Simulation summary

GGA-PBEsol run on trigonal NiAgCo [P3m1, trigonal], -1.5% uniaxial strain along [0001] (remark: doubtful) finished: N(E) within ~0.4 eV of EF = 1.082 states/eV per atom, maximum site-projected spin moment = 1.813 Bohr magnetons, ΔE vs. the undeformed cell = 2.317 meV per atom, uniaxial normal stress (compression negative) = -3.678 GPa